With ωB97M-V/SMD//B3LYP-D4, we obtain for the second intermediate in the aqueous oxidation of the Ge-Si bond of Ge(SiH3)(OH)2-SiH3 (a cluster model of SiGe) by H2O2 with HF (3 further explicit waters, etchant at 1 mol/L, its parts already together, multistep oxidation; at this point: with the bond whole) a Ge-Si Wiberg bond order (bond to the leaving group) of 0.88, an intrinsic atomic orbital partial charge on the central germanium atom of 0.77 e and an IAO partial charge of the leaving silicon atom of 0.66 e.
With HSE06 on r2SCAN geometries, we obtain for a Zn atom (bonded to 4 O; 3.51 Å from the defect) at interstitial H (charge -1; as H on metal; nearest metals Zn at 1.7 Å, Zn at 1.7 Å, In at 2.6 Å, Zn at 2.8 Å and Zn at 3.0 Å) in amorphous In-Zn-O with In:Zn = 1:3 (remark: such values missed their lab check; a learned potential made the glass; usually not the lowest form at this charge; includes a lasting rearrangement of the glass) a ⁶⁷Zn C_Q of 12.6 MHz.
Calculations on Nb5Ge3B in #193 (r2SCAN lattice parameters and atomic positions) with r2SCAN + spin-orbit coupling + Boltzmann transport with a constant mean free path (remark: the same calculation in r2SCAN missed its lab check) yield a single-band carrier concentration at 295 K from the absolute value of the mean RH of 22.4 ×10²² cm⁻³ and a Hall mobility per nm of mean free path at 295 K of 0.167 cm²/(V s).
Calculations on CF4 on fluorinated monoclinic ZrO2(-111) with 18.0 F/nm² (associative (non-dissociative) adsorption at 0.75 nm⁻²) with RPBE-D3//r2SCAN+rVV10 (remark: not checked against measurements; the surface is metastable, as it has a lower form) yield an electronic adsorption energy ΔE_ads, exothermic negative of -0.07 eV.
Calculations on a Si atom (bonded to 4 C at 1.80 to 1.92 Å; 1.8 Å from the defect's centre; 1.3 Å into the 4H-SiC from the interface at the C face (000-1) of 4H-SiC) at a C dangling bond (backed by three Si) (charge -1; 0.8 Å into the 4H-SiC from the interface at the C face (000-1) of 4H-SiC) in a stack of 4H-SiC with SiO2 films on its polar faces (model 4) with HSE06 hybrid DFT (remark: one small model of the interface) yield a Si IAO charge (ground state) of 1.06 e.
With ωB97M-V/C-PCM//B3LYP-D4, we obtain for the reaction HF + Zr(OH)3(OZrF3) → ZrF4 + Zr(OH)4 in aqueous solution (1 molar in pure water, molecules treated as undissociated, explicit solvent omitted) (remark: checked against only a few measurements) a reaction Gibbs energy ΔrG at 25 °C of -22.2 kJ/mol.
Calculations on off-center Cl on Zr's site in Zr3Al in Pm-3m with LAK + defect scattering theory (remark: not checked against measurements) yield a residual resistivity per atomic percent in the dilute limit of 40.4 μΩ cm per at.%.
Calculations on off-center Cl on Ti's site in Ti5Si3 in P63/mcm (the 4d Ti site) with r2SCAN meta-GGA yield a point-defect relaxation volume from a 192-site supercell calculation of 4.3 Å^3, a shortest defect–Si distance of 2.46 Å and a distance of the Cl defect atom from the centre of its site of 0.77 Å.